We ran r²SCAN on the O-Be pair (O$_{\mathrm{N}}$–Be$_{\mathrm{Ga}}$) in hexagonal GaN (net charge 0 e) (remark: such values missed their lab check) and found that its initial-state N 1s binding-energy shift from the perfect crystal (mean over 3 atoms 2.3 Å from the defect's centre) is -0.37 eV, its initial-state N 1s binding-energy shift from the perfect crystal (one atom 4.1 Å from the defect's centre, the lower in value of 2 sorts there) is -0.15 eV and its initial-state N 1s binding-energy shift from the perfect crystal (mean over 3 atoms 4.1 Å from the defect's centre, the higher in value of 2 sorts there) is 0.09 eV.